Task: estimate the r2SCAN+rVV10 result for Sr₃Te₂S (P3̄m1).
Answer: formation energy -2.15 eV per atom

Task: estimate the r²SCAN result for Y4N3S (R-3m).
Answer: formation energy -2.04 eV per atom

Task: estimate the r²SCAN result for PuGe₂ (I4₁/amd).
Answer: formation energy -0.48 eV per atom

Task: estimate the r2SCAN+rVV10 result for Sr₂Bi₂Te₅ (P3̄m1).
Answer: formation energy -1.02 eV per atom

Task: estimate the r2SCAN+rVV10 result for Cs₄AuI₂Cl (P2/m).
Answer: formation energy -1.50 eV per atom

Q: What does r2SCAN+U give for Co6OF11 (C2)?
A: The formation energy is -2.23 eV per atom.

Q: What does r2SCAN+rVV10 give for La₄AsSe₂S (P2/m)?
A: The formation energy is -2.24 eV per atom.

Task: estimate the r2SCAN+rVV10 result for KMgZnBr₅ (C2/c).
Answer: formation energy -1.50 eV per atom

Q: What does r²SCAN give for Mg₆AgIn₃ (P2₁/m)?
A: The formation energy is -0.11 eV per atom.

Task: estimate the r2SCAN+rVV10 result for Fe(C3H6O)2(SCN)2 (P-1).
Answer: formation energy -0.23 eV per atom

Q: What does r²SCAN give for LuNiPb (P-62m)?
A: The formation energy is -0.44 eV per atom.

Task: estimate the r²SCAN result for Rb3NaPu2O9 (P-3m1).
Answer: formation energy -2.29 eV per atom

Task: estimate the r2SCAN+U result for KFePdO₄ (P2/m).
Answer: formation energy -1.32 eV per atom

Task: estimate the r²SCAN result for BaMgZn₂F₈ (P1̄).
Answer: formation energy -3.22 eV per atom

Task: estimate the r²SCAN result for CaPt (P6₃/mmc).
Answer: formation energy -0.97 eV per atom

Task: estimate the r²SCAN result for TaCo6Ga5 (Cmmm).
Answer: formation energy -0.23 eV per atom

Q: What does r²SCAN give for FeRu₅Al₆ (Immm)?
A: The formation energy is -0.69 eV per atom.

Q: What does r²SCAN give for Na₂NpO₃ (C2/m)?
A: The formation energy is -2.67 eV per atom.

Q: What does r²SCAN give for TiIr₄Zn₂Ge (P4/mmm)?
A: The formation energy is -0.52 eV per atom.

Q: What does r²SCAN give for Ca2YAu3 (Cmmm)?
A: The formation energy is -0.86 eV per atom.

Task: estimate the r²SCAN result for Ti₂NbCu₂Zn₅ (P4/mbm).
Answer: formation energy -0.15 eV per atom

Task: estimate the r²SCAN result for Cs₄AgCd₃F₁₂ (I4/mmm).
Answer: formation energy -2.55 eV per atom

Task: estimate the r2SCAN+U+rVV10 result for CaMnSnBr₆ (P3̄1c).
Answer: formation energy -1.43 eV per atom

Q: What does r²SCAN give for Mg₅Ag₆ (Immm)?
A: The formation energy is -0.11 eV per atom.